Computed values

Crystal, Symmetry, Method, Formation energy from the elements [eV per atom]
Tl23Cu8TcBr48, P-1, r²SCAN+U+rVV10, -0.73
monoclinic Cu₁₂CdZn₅Ge₅PoSe₂₄, "C2, monoclinic", HSE06, -0.45
NaSbO3·H2O, C2/m, r²SCAN+rVV10, -1.54
monoclinic HfZr₃Sn₄O₁₂, "Pc, monoclinic", r2SCAN, -2.78
hexagonal Sr₁₀O(AsO₄)₆, "P6̄, hexagonal", r2SCAN, -2.53
triclinic Mg₁₀In₂O₁₃, "P1̄, triclinic", r2SCAN, -2.69
orthorhombic KCu₃O₄, "Cmmm, orthorhombic", r²SCAN+U+rVV10, -0.88
monoclinic Ta₂Te₃, "C2/m, monoclinic", r²SCAN+D4, -0.42